At the DFT (PBE) level, the (001) surface of Sr2CuO4 in I4/mmm (6.0 Å film) (remark: doubtful) shows a N(E) within ~0.2 eV of E_F of 0.326 states/eV per atom.

At the optB88-vdW level, a (111)-oriented film of Ni3Fe (about 8 Å thick, with Pt for the outermost Ni) shows a N(E) within ~0.2 eV of E_F of 0.857 states/eV per atom and a largest local magnetic moment (spin contribution) of 2.878 μ_B.